Simulation summary

[r²SCAN] Sr2Ru2Ge2N (C2/m): interband contribution to ε_2 at 0.5 eV = 34, interband contribution to ε_2 at 0.75 eV = 22, interband contribution to ε_2 at 1 eV = 19, interband contribution to ε_2 at 1.25 eV = 17, interband contribution to ε_2 at 1.5 eV = 15, interband contribution to ε_2 at 2 eV = 17
[r²SCAN] Gd3CCl3 (I4132): interband contribution to ε_2 at 3 eV = 4.0, interband contribution to ε_2 at 5 eV = 3.2
[r²SCAN] TaNi2Pt (I-4m2): interband contribution to ε_2 at 3 eV = 27, interband contribution to ε_2 at 5 eV = 9.0
[r²SCAN] Ti2VIr (P42/mmc): interband contribution to ε_2 at 3 eV = 14, interband contribution to ε_2 at 5 eV = 11
[r²SCAN] YbNiGa (Pnma): interband contribution to ε_2 at 0.5 eV = 88, interband contribution to ε_2 at 0.75 eV = 68, interband contribution to ε_2 at 1 eV = 39, interband contribution to ε_2 at 1.25 eV = 28, interband contribution to ε_2 at 1.5 eV = 20, interband contribution to ε_2 at 2 eV = 17
[r²SCAN] Y3IrC4 (Immm): interband contribution to ε_2 at 0.5 eV = 8.5, interband contribution to ε_2 at 0.75 eV = 8.0, interband contribution to ε_2 at 1 eV = 9.9, interband contribution to ε_2 at 1.25 eV = 13, interband contribution to ε_2 at 1.5 eV = 12, interband contribution to ε_2 at 2 eV = 9.7
[r²SCAN] Ag4SeF2 (Fdd2): interband contribution to ε_2 at 0.5 eV = 3.1, interband contribution to ε_2 at 0.75 eV = 3.0, interband contribution to ε_2 at 1 eV = 3.3, interband contribution to ε_2 at 1.25 eV = 3.5, interband contribution to ε_2 at 1.5 eV = 3.8, interband contribution to ε_2 at 2 eV = 5.5
[r²SCAN] Ti8Sn2C3N3 (P-3m1): interband contribution to ε_2 at 3 eV = 12, interband contribution to ε_2 at 5 eV = 10
[r²SCAN] AgSe (C2/c): interband contribution to ε_2 at 3 eV = 2.4, interband contribution to ε_2 at 5 eV = 6.2
[r²SCAN] ZrCuAu2 (Pmmn): interband contribution to ε_2 at 0.5 eV = 51, interband contribution to ε_2 at 0.75 eV = 29, interband contribution to ε_2 at 1 eV = 25, interband contribution to ε_2 at 1.25 eV = 25, interband contribution to ε_2 at 1.5 eV = 20, interband contribution to ε_2 at 2 eV = 19
[r²SCAN] CaPt2Au4 (I4/mmm): interband contribution to ε_2 at 0.5 eV = 42, interband contribution to ε_2 at 0.75 eV = 53, interband contribution to ε_2 at 1 eV = 41, interband contribution to ε_2 at 1.25 eV = 30, interband contribution to ε_2 at 1.5 eV = 22, interband contribution to ε_2 at 2 eV = 15
[r²SCAN] Ca2Rh4AlSi3 (P-4m2): interband contribution to ε_2 at 0.5 eV = 88, interband contribution to ε_2 at 0.75 eV = 55, interband contribution to ε_2 at 1 eV = 38, interband contribution to ε_2 at 1.25 eV = 33, interband contribution to ε_2 at 1.5 eV = 20, interband contribution to ε_2 at 2 eV = 13
[r²SCAN] Ag5Al (P-62m): interband contribution to ε_2 at 0.5 eV = 23, interband contribution to ε_2 at 0.75 eV = 32, interband contribution to ε_2 at 1 eV = 39, interband contribution to ε_2 at 1.25 eV = 44, interband contribution to ε_2 at 1.5 eV = 28, interband contribution to ε_2 at 2 eV = 6.6
[r²SCAN] YPd2Sn2 (I4/mmm): interband contribution to ε_2 at 0.5 eV = 39, interband contribution to ε_2 at 0.75 eV = 30, interband contribution to ε_2 at 1 eV = 19, interband contribution to ε_2 at 1.25 eV = 14, interband contribution to ε_2 at 1.5 eV = 12, interband contribution to ε_2 at 2 eV = 8.2
[r²SCAN] Rh4Ir2Pt3 (C2/m): interband contribution to ε_2 at 3 eV = 15, interband contribution to ε_2 at 5 eV = 4.0
[r²SCAN] Zr3Cu2Zn9 (Immm): interband contribution to ε_2 at 0.5 eV = 77, interband contribution to ε_2 at 0.75 eV = 46, interband contribution to ε_2 at 1 eV = 37, interband contribution to ε_2 at 1.25 eV = 30, interband contribution to ε_2 at 1.5 eV = 23, interband contribution to ε_2 at 2 eV = 17